Compound, Space group, Case, Functional, Formation energy [eV]
CaYPd4Al2, No. 187, "neutral yttrium vacancy (V(Y)), Y-rich conditions", r2SCAN, 3.82